Computed values

amorphous ternary oxide containing gallium and zinc in a mole ratio of 5 to 1, Ga atom (neighbours O at 1.79, 1.84 and 1.90 Å; nearest metal Ga at 2.66 Å; 2.11 Å from the defect) with the most spin in its sphere at an O vacancy (charge +1; the missing O was bonded to 3 Ga; nearest metals Ga at 1.9 Å, Ga at 2.1 Å, Ga at 2.4 Å, Ga at 2.4 Å and Ga at 3.2 Å) / r2SCAN (remark: a learned potential made the glass; this form is never the stable one in HSE06) / s-channel spin population in the atom's projector augmented-wave sphere 0.057 electrons / on-site p spin magnetisation within the PAW radius 0.091 electrons / d spin density integrated over the atom's PAW sphere 0.017 electrons
m-Hf0.5Zr0.5O2 (-111) slab in vacuum (P21/c, 5 cation layers), Hf and Zr on alternating planes, each surface covered with 1 HF per 44 Å² cell / one-shot HSE06 on r²SCAN+rVV10 orbitals and geometries (remark: this method missed its lab check; sensitive to the arrangement of H; the k-mesh can miss a band edge) / IP (bulk VBM, higher-vacuum-level side) 7.56 eV / ionization energy from the bulk VBM at the surface with the lower vacuum level 7.48 eV
single Ag adatom on 1L-MoS2 / HSE06+D3(BJ)//r²SCAN+rVV10 (remark: the same calculation in r2SCAN+rVV10 missed its lab check on metal adatoms) / ΔE_ads from the free atom (negative = exothermic) -0.851 eV
NiAl (Pm-3m), free-standing 0.72 nm thick (100) film, 5 atomic layers, both faces Al-terminated, with 6.1 Cl atoms/nm² adsorbed in an ordered layer on the top face / r2SCAN (remark: not checked against measurements) / adsorption energy per Cl atom relative to ½ Cl2 (negative = bound, no ZPE) -2.94 eV
SiH4* decomposition to SiH3* and H* on the (111) face of rhodium carrying 1.9 acetylacetonate groups per square nanometer, 1.57 nm² cell, acac: acetylacetonate / harmonic transition-state theory on optB88-vdW//rev-vdW-DF2 (remark: the same calculation in rev-vdW-DF2 missed its lab check on clean surfaces' barriers; an adsorbed state may be short-lived; the saddle is mainly another motion than the bond's breaking) / log10 of the reverse reaction rate per site in s⁻¹ at unit coverages and 300 °C -1.9
reaction cyclo[CH(SiI2)CHCHCHCH]* → cyclo[CH(SiI)CHCHCHCH]* + I* on Si-terminated TiSi(210) (axes b < c < a) / RPBE//rev-vdW-DF2 (remark: not checked against measurements) / reaction energy relative to isolated adsorbed species, without coadsorbate interactions -0.37 eV
gaseous Bi(NMe2)3 / PBE0-D3(BJ) / dipole moment 1.17 D / E(HOMO) -5.55 eV / calculated HOMO–LUMO gap 4.94 eV / ZPE 640.7 kJ/mol / molar entropy under standard conditions of pressure, 298 K 519 J/(mol K) / harmonic frequency of the strongest IR band 2943 cm^-1
the aqueous conversion of [Zr(NH3)(OH)4(H2O)] (distorted octahedral, singlet) to [Zr(NH3)(OH)4] (trigonal bipyramidal, singlet), balanced by liquid water / PBE0-D3(BJ)/SMD//B3LYP-D4 with no outer waters (remark: not checked against measurements) / standard ΔG at 25 °C 1.0 kJ/mol
gas-phase ion-pair formation e⁻ + Mo(NtBu)Br2 → Mo(NtBu)Br⁺ + Br⁻ + e⁻ / B2GP-PLYP-D3(BJ)//ωB97X-D3(BJ) (remark: not checked against measurements; spin-contaminated) / thermochemical threshold at 0 K 7.77 eV
SiH2F2(ads) on NiSi2(111) with Si termination / optB88-vdW//rev-vdW-DF2 (remark: the same calculation in rev-vdW-DF2 missed its lab check on binding energies) / Gibbs adsorption energy within the harmonic approximation at 200 °C and 10 Pa 0.81 eV / Gibbs adsorption energy within the harmonic approximation at 300 °C and 10 Pa 1.02 eV / Gibbs adsorption energy within the harmonic approximation at 400 °C and 10 Pa 1.23 eV
non-crystalline SiCN hydrogenated to 21 at.% H (cell formula Si46N32C26H28), reaction Si-H + H2O → Si-OH + H2 of one molecule with one Si-H bond, single site chosen for low TS energy, bond length: 1.49 Å, attacked Si coordination: 1 H + 1 N + 2 C, leaving H coordination: 1 Si / rev-vdW-DF2 on r²SCAN+rVV10 geometries (remark: the same calculation in r2SCAN+rVV10 missed its lab check on reaction energies; the glass is a bond-switching model; this glass's gap and easiest reactions may be those of defects) / final-state energy relative to the free reactant molecule and pristine glass (by-product in the gas phase, negative if exoergic) -0.99 eV
gaseous SiMeCl, name: chloro(methyl)silicon / binary-encounter-Bethe (BEB) theory on Hartree-Fock orbitals with an ωB97M-V threshold (remark: not checked against measurements) / σ_ion (total, electron impact, 70 eV) 9.60 Å² / σ_ion (total, electron impact, 100 eV) 9.06 Å² / σ_ion (total, electron impact, 200 eV) 6.86 Å² / σ_ion (total, electron impact, 500 eV) 3.87 Å² / σ_ion (total, electron impact, 1000 eV) 2.31 Å²
SiOCH, modeled as methylated amorphous SiO2 with 2.8 Si-CH3 and 1.4 OH per nm², bis(cyclopentadienyl)dihydridomolybdenum adsorbed, at a gas pressure of 10 Pa, in a 1.45 nm² simulation cell / transition-state theory on HSE06-D3(BJ)//r²SCAN+rVV10 (remark: not checked against measurements; one patch of a glass that a learned potential made; the slab may have a lower form) / log10 θ_eq of the intact molecule at 250 °C, neglecting reactions -4.4
beta-Si3N4 (P6_3/m), substitutional S impurity at the N site (S_N), charge -2, spin 1/2, on the N site with 3 Si at a mean 1.74 Å, about C1 symmetry, nucleus: Si with 3 N at 1.77 to 1.85 Å and 1 Si at 2.44 Å, 3.03 Å from the atom with the most spin / DD-PBE0 on HSE06 geometries (remark: this charge is never the stable one) / integrated spin magnetization in the atom's Voronoi volume 0.082 electrons
OH-terminated amorphous TiO2 (4.1 OH nm⁻²), tetrakis(dimethylamido)hafnium adsorbed on a full inhibitor layer of trimethoxy(propyl)silane (bound by Si(nPr)(OMe)3 + H* → SiC5H13O2* + CH4O; 2.0 per nm²), slab cell with a surface area of 1.46 nm² / r²SCAN+rVV10 (remark: one patch of a glass that a learned potential made) / nearest-neighbor distance from the molecule's N to inhibitor H 2.55 angstrom / height of the precursor Hf atom above the topmost heavy atom of the undisturbed layer 0.2 angstrom / net charge of the adsorbed molecule by Bader charge analysis 0.03 e
InGaZnO4 (P2/m), substitutional Al impurity at the Zn site complexed with a substitutional Al impurity at the Ga site (Al_Zn–Al_Ga), Ga and Zn ordered in rows, charge +1, atom: O with 2 Al at 1.80 to 1.83 Å and 1 Zn at 2.03 Å, 1.8 Å from the defect / r2SCAN / ground-state partial charge on oxygen from Bader analysis -1.57 e / Δq_Bader(O) relative to the pristine bulk -0.27 e
gas-phase dissociative electron attachment e⁻ + tBuCOOH → (CH3)2CC(O)OH⁻ + CH3, parent molecule: pivalic acid / ωB97M-V//ωB97X-D3(BJ) (remark: not checked against measurements) / thermochemical threshold at 0 K 1.99 eV
single gas-phase pair of neutral Co and Pb atoms, minimum-energy electronic state among those found / scalar-relativistic r²SCAN / HOMO eigenvalue at an interatomic distance of 0.35 Å -3.68 eV / HOMO eigenvalue at an interatomic distance of 0.4 Å -3.47 eV / HOMO eigenvalue at an interatomic distance of 0.45 Å -3.60 eV / HOMO eigenvalue at an interatomic distance of 0.5 Å -3.41 eV / HOMO eigenvalue at an interatomic distance of 0.6 Å -3.82 eV / HOMO eigenvalue at an interatomic distance of 0.7 Å -4.79 eV
gas-phase reaction SiHCl3 → SiHCl2 + Cl / a collision-limit estimate on PBE0-D3(BJ) (remark: not checked against measurements) / upper limit of log10 k∞ (k∞ in s⁻¹) at 200 °C -32.1 / upper limit of log10 k∞ (k∞ in s⁻¹) at 300 °C -23.4 / upper limit of log10 k∞ (k∞ in s⁻¹) at 400 °C -17.4
Si, substitutional Sn impurity complexed with a substitutional N impurity (Sn_Si–N_Si), charge -1, Cs but nearly C3v symmetry, local vibrational mode: the highest of 2 / r2SCAN / fraction of the mode's kinetic energy localized on the defect's N atom 0.78 / greater of the fractional contributions to the mode kinetic energy from the 2 Si neighbours 1.83 Å away from the N of the defect 0.10 / lesser of the fractional contributions to the mode kinetic energy from the 2 Si neighbours 1.83 Å away from the N of the defect 0.10 / angle between ⟨110⟩ and the displacement of the defect N atom 1 deg
gas-phase ion-pair formation e⁻ + ZrEtCl3 → ZrEtCl2⁺ + Cl⁻ + e⁻ / PBE0-D3(BJ)//ωB97X-D3(BJ) (remark: not checked against measurements) / thermochemical threshold at 0 K 8.26 eV
alpha-Al2O3, substitutional N impurity at the O site complexed with a substitutional N impurity at the O site (N_O–N_O), charge +1, spin 1/2, about C1 symmetry, nucleus: Al with 5 O at 1.84 to 1.99 Å and 1 N at 1.93 Å, 1.93 Å from the atom with the most spin / PBEsol on HSE06 geometries / integrated spin magnetization in the atom's Voronoi volume 0.002 electrons
fluorinated monoclinic HfO2(-111), with 18.3 F per nm², reaction Hf* + F* + CH3COOH(g) → Hf(CH3COO)* + HF(g) at a top Hf atom (originally bonded to already come out onto the surface, 6.3 Å from its site, and has 6 F), in a rebuilt form of the surface, 1.31 nm² cell / r²SCAN+rVV10 (remark: not checked against measurements; a state may be metastable; the surface has many rebuilt forms, and lower ones may exist; the surface is metastable, as it has a lower form) / reaction energy for uptake of the ligand -0.32 eV
aq. H2O2 oxidation of GeH2(OH)-TeGeH3 (Ge-Te bond, GeTe cluster model), 1 M etchant, +3 explicit H2O, multi-step oxidation / ωB97M-V/SMD//B3LYP-D4 (remark: this method missed its lab check; the change with temperature is unreliable; B3LYP-D4 and ωB97M-V disagree, so the saddle may be misplaced; probably too high, as this functional overestimates saddles with a long O-O bond) / largest free energy barrier at 80 °C measured from the reactants or any preceding minimum 131.9 kJ/mol / log10 of the reaction rate per bond in 1/s from the Eyring equation at 80 °C with 1 M etchant -6.6